Calculated properties

With r²SCAN with HSE06 band edges, we obtain for the MgB$_{2}$–3C-SiC(100) interface (remark: this method failed its lab check) a φ$_{Bn}$ of 0.31 eV and a φ$_{Bp}$ of 1.92 eV.
With r²SCAN+rVV10 with HSE06 band edges, we obtain for the Al-terminated LiAlO$_{2}$(101)–Ba(110) interface a φ$_{Bn}$ of 2.36 eV.